Calculated properties

1. Li6PO5Br [F-43m], ε_biax = +0.5% in the (001) plane: HSE06 (remark: doubtful) hole effective mass (harmonic mean over directions) 2.491 mₑ
2. RbPH [P1], with the lattice vectors of CsPH: PBEsol (remark: doubtful) hole effective mass (harmonic mean over directions) 2.870 mₑ
3. Na2AlBSe4 [I-4]: vdW-DF2 hole effective mass (harmonic mean over directions) 0.526 mₑ
4. PbZrO3 [R-3c]: LDA hole effective mass (harmonic mean over directions) 0.697 mₑ
5. C16H11ClO [P1], +1% biaxial strain parallel to (001), zero out-of-plane strain: rVV10 hole effective mass (harmonic mean over directions) 2.702 mₑ, total energy per atom referenced to zero strain 0.180 meV/atom, mean in-plane stress (negative in compression) 0.280 GPa
6. Be3Zn3SeTe5 [P3m1]: r²SCAN hole effective mass (harmonic mean over directions) 0.363 mₑ
7. Xe [Fm-3m]: rev-vdW-DF2 hole effective mass (harmonic mean over directions) 1.408 mₑ
8. In3Al2As4Sb [R3m]: mTASK hole effective mass (harmonic mean over directions) 0.190 mₑ
9. CsLiO2 [C2/c]: LAK hole effective mass (harmonic mean over directions) 2.456 mₑ
10. C4H4GaI3N2 [P-1], -1.2% biaxial strain in the (010) plane: HSE06+D3(BJ) (remark: doubtful) hole effective mass (harmonic mean over directions) 1.792 mₑ
11. Mg2AlSbN4 [Pmn21]: PBEsol hole effective mass (harmonic mean over directions) 1.394 mₑ
12. Mg2HgC3N6 [C2/m]: PBEsol (remark: doubtful) hole effective mass (harmonic mean over directions) 0.886 mₑ